First-principles data

BaB2SiTe6 (#1) by DFT-PBEsol -> E_f -0.2 eV/atom
WNbRuCu (P2/m) by DFT (LDA) -> E_f 0.1 eV/atom